r²SCAN gives CaLi₂GeO₄ [I4̄2m, no. 121] a shear modulus of 51.3 GPa and an elastic modulus of 130 GPa. GGA-PBE gives scandium ruthenium boride (Sc₂RuB₆) [Pmma, no. 51] a shear modulus of 192 GPa and an elastic modulus of 447 GPa. r2SCAN+rVV10 gives K2HgO2 [I4/mmm] a shear modulus of 16 GPa and an elastic modulus of 43 GPa. r²SCAN gives barium lead fluoride (BaPbF₄) [P4/mmm, no. 123] a shear modulus of 25 GPa and an elastic modulus of 67 GPa. r²SCAN gives magnesium molybdenum boride (MgMoB₄) [P6/mmm, no. 191] a shear modulus of 190 GPa and an elastic modulus of 441 GPa. r²SCAN predicts that palladium rhodium fluoride (PdRhF₆) [R3̄, no. 148] has a shear modulus of 26 GPa and an elastic modulus of 68 GPa. r²SCAN gives MoGe2 [Pnma] a shear modulus of 124 GPa and an elastic modulus of 301 GPa. GGA-PBE predicts that intermetallic Zr₄NiBi₂ [I4/mcm, no. 140] has a shear modulus of 38 GPa and an elastic modulus of 98 GPa. r2SCAN+rVV10 predicts that K4Zn3Sb3 [R3m] has a shear modulus of 10.8 GPa and an elastic modulus of 27.9 GPa. r2SCAN+rVV10 predicts that hafnium beryllium carbide (HfBe₄C₃) [R3̄m, no. 166] has a shear modulus of 222 GPa and an elastic modulus of 499 GPa. r²SCAN gives Ti5In [Cmmm] a shear modulus of 52 GPa and an elastic modulus of 135 GPa. r²SCAN predicts that vanadium chromium phosphide (VCrP) [P6̄2m, no. 189] has a shear modulus of 121 GPa and an elastic modulus of 303 GPa. GGA-PBE gives rhombohedral AlLaO₃ a shear modulus of 95.6 GPa and an elastic modulus of 244 GPa. r²SCAN gives LiNiAl2 [Cmcm] a shear modulus of 22 GPa and an elastic modulus of 61 GPa. r2SCAN+rVV10 predicts that LaNCl [C2/m, no. 12] has a shear modulus of 22 GPa and an elastic modulus of 56 GPa. r²SCAN predicts that intermetallic La₂Ni₆Be₁₁ [R3̄m, no. 166] has a shear modulus of 56.1 GPa and an elastic modulus of 146 GPa.